DFT results

H2 on Al/Ir-terminated IrAl(110) in the presence of preadsorbed chlorine (8.8 × 10¹⁴ atoms/cm²) (simulation cell of 1.02 nm² in the surface plane) was studied in rev-vdW-DF2, where its d(H–H) in the adsorbate equals 0.75 Å.